crystal  case  method  distance from the Ga atom to its nearest neighbour, Si (charge 0) [Å]  displacement of the Ga atom from the lattice site (charge 0) [Å]  distance from the Ga atom to its nearest neighbour, Si (charge -1) [Å]  displacement of the Ga atom from the lattice site (charge -1) [Å]
3C-SiC  Ga_C  hybrid DFT (HSE06)  2.16  0.07  2.15  0.00